First-principles data

Calculations on a free-standing (001) film of 6 cation layers cut from polar orthorhombic (Pca21) ZrO2 (polar axis c, 1×2 cell, with 2 × (OH⁻ added on the positive face and H⁺ added on the negative face), doped with 1 Ti for Zr per 53 Å² cell, dopants in the outermost cation layer at the polarization's negative face) with PBEsol on r2SCAN+rVV10 geometries (remark: the same calculation in r2SCAN+rVV10 missed its lab check) yield a segregation energy from the film's middle (negative if favorable) of -0.579 eV per Ti.